DFT results

Within LAK on r²SCAN geometries, an O atom (bonded to 2 In, 1 Ga and 1 Zn at 1.93 to 2.20 Å) in InGaZnO4 in the amorphous phase (pristine, quenched model 7) (remark: such values missed their lab check; a learned potential made the glass) is found to have a quadrupole coupling C_Q of ¹⁷O of 2.56 MHz.